Q: What does r²SCAN+rVV10 give for the reaction Hf(NMe2)4 → Hf(NMe2)3* + NMe2* (dissociative adsorption) on adsorbate-free Mo(110) (periodic surface cell, 1.12 nm²) (remark: the saddle covers only a later part of the step)?
A: The TS bond length of the Hf–N bond that is cleaved is 2.88 angstrom and the minimum possible magnitude of the imaginary frequency at the saddle point is 41 cm-1.

Task: estimate the r²SCAN+rVV10 result for the reaction Hf(NMe2)3* → Hf(NMe2)2* + NMe2* (further dissociation; following Hf(NMe2)4 → Hf(NMe2)3* + NMe2*; the grafted Hf is bonded to three O of the surface) on unpassivated monoclinic HfO2(-111) surface (periodic surface cell, 1.31 nm²).
Answer: TS bond length of the Hf–N bond that is cleaved 2.51 angstrom and minimum possible magnitude of the imaginary frequency at the saddle point 30 cm-1